RPBE//rev-vdW-DF2 predicts that HCO adsorbed on the (0001) surface of ruthenium precovered with 1.3 cod per nm² (1.59 nm² cell, cod: 1,5-cyclooctadiene) (remark: the same calculation in rev-vdW-DF2 missed its lab check on clean surfaces) has an E_f [CH4(g)/H2O(g)/H2(g) reference] of 1.93 eV.
RPBE//rev-vdW-DF2 predicts that Al(C2H5)2Cp adsorbed on Al/Ru-terminated RuAl(110) (remark: the same calculation in rev-vdW-DF2 missed its lab check; an adsorbate's ring lies on the surface, and has nearly left its metal) has a formation energy (against Al(C2H5)2Cp(g)) of -0.87 eV and a formation energy referenced to solid Al and gas-phase CH4 and H2 of 8.87 eV.
r²SCAN+rVV10//rev-vdW-DF2 predicts that CCH2CH2CCCHCHC adsorbed on Ir(111) precovered with 3.9 N per nm² (1.03 nm² cell) (remark: the same calculation in rev-vdW-DF2 missed its lab check on clean surfaces) has an E_form using CH4 gas and H2 gas as references of 8.85 eV and a ΔE_ads relative to the clean surface (positive = weaker adsorption) of 1.34 eV.
RPBE//rev-vdW-DF2 predicts that N on hfac-precovered Rh(111) (1.3 hfac nm⁻²) (1.57 nm² cell, hfac: hexafluoroacetylacetonate) (remark: the same calculation in rev-vdW-DF2 missed its lab check on clean surfaces) has an E_form using NH3 gas and H2 gas as references of 0.82 eV.